With r2SCAN, we obtain for SrLaPd2P2 (space group P63/mmc, No. 194) a CIELAB lightness L* of 72, an a* coordinate in CIELAB color space of 0.00, a CIE b* of 9 and a CIELAB chroma C* of 9.

With r2SCAN, we obtain for MnNi2PdN (space group P4/mmm, No. 123) a CIELAB lightness L* of 75, an a* coordinate in CIELAB color space of 2, a CIE b* of 4 and a CIELAB chroma C* of 5.